O9ScV3 [No. 12], (10-1) face by PET-MAD, on structures that it relaxed and DFT didn't (remark: on (10−1), nearest to O) -> CH4 dissociation barrier starting from the gas-phase molecule, with energies and relaxed structures from a machine-learned interatomic potential 1.34 eV, CH4 dissociation barrier from the adsorbed state, with energies and relaxed structures from a machine-learned interatomic potential 1.66 eV, E_TS for CH4 dissociation (relaxed and evaluated with an ML potential) 1.34 eV, MLIP energy of adjacent coadsorbed CH4 fragments (MLIP-relaxed structures) 1.33 eV
Sn3Y3Zr2 [No. 193], (0001) face by PET-MAD, on structures that it relaxed and DFT didn't (remark: on (0001), next to Zr) -> CH4 dissociation barrier starting from the gas-phase molecule, with energies and relaxed structures from a machine-learned interatomic potential 0.38 eV, CH4 dissociation barrier from the adsorbed state, with energies and relaxed structures from a machine-learned interatomic potential 0.69 eV, E_TS for CH4 dissociation (relaxed and evaluated with an ML potential) 0.38 eV
Ir2RuZn9 [No. 194], (0001) face by PET-MAD, on structures that it relaxed and DFT didn't (remark: on (0001), next to Ir) -> CH4 dissociation barrier starting from the gas-phase molecule, with energies and relaxed structures from a machine-learned interatomic potential 0.79 eV, CH4 dissociation barrier from the adsorbed state, with energies and relaxed structures from a machine-learned interatomic potential 0.97 eV, E_TS for CH4 dissociation (relaxed and evaluated with an ML potential) 0.79 eV, MLIP energy of adjacent coadsorbed CH4 fragments (MLIP-relaxed structures) 0.39 eV
HfIn14Sb15 [No. 82], (101) face by PET-MAD, on structures that it relaxed and DFT didn't (remark: on the second side of (101), C next to Hf, H to Hf and Sb) -> CH4 dissociation barrier starting from the gas-phase molecule, with energies and relaxed structures from a machine-learned interatomic potential 1.55 eV, CH4 dissociation barrier from the adsorbed state, with energies and relaxed structures from a machine-learned interatomic potential 1.67 eV, E_TS for CH4 dissociation (relaxed and evaluated with an ML potential) 1.55 eV
MgNi2O4 [No. 51], (012) face by PET-MAD, on structures that it relaxed and DFT didn't (remark: on (012), C next to Ni, H to Ni and O) -> CH4 dissociation barrier starting from the gas-phase molecule, with energies and relaxed structures from a machine-learned interatomic potential 0.48 eV, CH4 dissociation barrier from the adsorbed state, with energies and relaxed structures from a machine-learned interatomic potential 0.67 eV, E_TS for CH4 dissociation (relaxed and evaluated with an ML potential) 0.48 eV